Compound & Case & Theory & Remark & Result \\
\hline
S substituting for Al at the coincidence interface of NiAl(110) with bcc Ta(110) & solute coverage 1 atom per 0.70 nm², 2:3 coincidence cell, 0° rotation, Ta strained 0.1% and 0.1% & DFT-r2SCAN & not checked against measurements; an idealized interface, with no sites tried inside the Ta; the conductor would break within itself first & free-surface segregation energy from a substitutional site in bulk NiAl (negative if bound) (solute on the Ta fracture surface) -3.94 eV \\
Cu replacing Ni at the coincidence interface of NiAl(110) with O-terminated α-quartz SiO2(0001) & 1 solute per 1.74 nm², 15:8 surface unit cell match, twist angle 30°, SiO2 strain 2.9% and 0.8% & DFT-r2SCAN & not checked against measurements; an idealized interface, with no sites tried inside the SiO2; the partner has distorted; the conductor would break within itself first; the fracture surfaces are metastable; the bare oxygen-rich face may have a lower form & E_seg^FS, substitutional solute from bulk NiAl to the NiAl fracture surface (negative = bound) -1.00 eV \\
Ni incorporated on an interfacial Al lattice site in a commensurate NiAl(110)/Ru(0001) heterostructure & antisite density one per 0.93 nm², 8:15 coincidence cell, 30° rotation, Ru strained by -0.2% and -2.2% & DFT-r2SCAN & not checked against measurements; an idealized interface, with no sites tried inside the Ru; the conductor would break within itself first & antisite segregation energy to the free NiAl fracture surface relative to a substitutional site in bulk NiAl (negative if bound) 0.00 eV \\
S substituting for Ni at the coincidence interface of NiAl(110) with Si-terminated 3C-SiC(111) & one solute atom per 1.16 nm², matched at 10:14 surface cells, rotated by 10.9°, SiC strained by 1.4% and -0.6% & DFT-r2SCAN & not checked against measurements; an idealized interface, with no sites tried inside the SiC; includes a transfer of charge that parted faces wouldn't have & impurity segregation energy to the cleaved SiC face from substitutional solution in bulk NiAl (negative favours segregation) -4.16 eV \\
P substituting for Al at the coincidence interface of NiAl(110) with Ta-terminated WC-type TaN(0001) & 1 solute per 1.51 nm², 13:20 surface unit cell match, twist angle 16.1°, TaN strain 1.5% and -0.6% & DFT-r2SCAN & not checked against measurements; an idealized interface, with no sites tried inside the TaN; the host has moments that may be an artifact; the conductor would break within itself first & impurity segregation energy to the cleaved TaN face from substitutional solution in bulk NiAl (negative favours segregation) -1.25 eV \\